Simulation summary

Compound	Space group	System	Functional	Remark	Result
LaAl₄	I4/mmm, no. 139	-	r²SCAN	-	plasma energy (a) 4.9 eV; plasma energy (c) 5.5 eV
LaNiO₃	R-3c, no. 167	lanthanum 3d5/2 core state	r2SCAN+U	-	binding energy from the Fermi level 829.61 eV
Sr14Sn3As12	R3	-	r2SCAN and r2SCAN+rVV10	signs depend on the cell's orientation	ions' part of the Pockels coefficient (r33) -2.47 pm/V; ions' part of the Pockels coefficient (r51) -0.74 pm/V; ions' part of the Pockels coefficient (r22) 0.04 pm/V; ions' part of the Pockels coefficient (r13) -1.14 pm/V; ions' part of the Pockels coefficient (r11) 0.21 pm/V; ions' part of the Pockels coefficient (r41) -0.42 pm/V
ZnInAlTeSe₃	P1, no. 1	-	r2SCAN and r2SCAN+rVV10	-	electronic permittivity 6.83; ionic permittivity 2.97; refractive index 2.61; birefringence 0.085; reflectance below the gap 0.199; electronic polarisability 29.7 Å³ per formula unit
Li₂In₂SiS₆	Cc, no. 9	-	r²SCAN	-	rms displacement along one axis at 0 K (Li) 0.103 Å; rms displacement along one axis at 0 K (In) 0.043 Å; rms displacement along one axis at 0 K (Si) 0.049 Å; rms displacement along one axis at 0 K (S) 0.057 Å
SeS2	P1	-	r2SCAN + SOC	-	undoped conductivity over relaxation time (best conducting, 900 K) 0.00036 ×10¹⁸ per Ω m s; undoped conductivity over relaxation time (second, 900 K) 0.00016 ×10¹⁸ per Ω m s; undoped conductivity over relaxation time (third, 900 K) 5e-05 ×10¹⁸ per Ω m s
Ta₂NiRuSn₂	I-42d, no. 122	-	r²SCAN	-	highest polar longitudinal frequency 277 cm-1
Nb3Au2	I4/mmm	-	r²SCAN	-	mean on site force constant (Nb) 172 N/m; mean on site force constant (Au) 124 N/m